DFT results

Q: What does PBEsol give for TiPdSi₂(010) surface (space group P2₁/m) (7.1 Å film)?
A: The work function φ is 4.6 eV.

Task: estimate the PBE result for the point defect O_N in a sheet of boron nitride (1 in 16).
Answer: work function φ 1.3 eV

Q: What does PBE give for ScVSi₄(110) surface (space group F222) (6.2 Å film)?
A: The work function φ is 4.0 eV.

Task: estimate the PBEsol result for a (110)-cut slab of PdAl (about 9 Å thick).
Answer: work function φ 4.8 eV